Formula, Space group, Theory, net spin moment [Bohr magnetons per atom]
CaBi, Fm-3m, r2SCAN, 0.0
AlReO₄, P2/c, r2SCAN, 0.0